First-principles data

zinc-blende CuCl [F-43m], structure from r2SCAN relaxation; HSE06 hybrid DFT (remark: on the structure from r²SCAN, of the electrons alone, at long wavelengths); refractive index 1.94; birefringence 0.000; vs experimental value: refractive index 1.93 (at 589 nm, 298 K)
zinc-blende ZnSe [F-43m]; revPBE+D3 (remark: of the electrons alone, at long wavelengths); refractive index 2.65; birefringence 0.000; vs experimental value: refractive index 2.44 (in the infrared)
Ba1 Gd2 O5 Zn1 [Pnma], at the r2SCAN-D3 optimized geometry; HSE06 hybrid DFT (remark: on the structure from r²SCAN+D3, of the electrons alone, at long wavelengths); refractive index 2.03; birefringence 0.0224
tetragonal scheelite BiVO4 [I41/a]; GGA-PBE (remark: of the electrons alone, at long wavelengths); refractive index 2.64; birefringence 0.216; vs experimental value: BiVO4 (phase not stated): refractive index 2.45 (single crystal, at 670 nm, mean refractive index)